[r²SCAN+rVV10] Rb2SnTe5 in I4/mcm: electron band mass = 0.45 m₀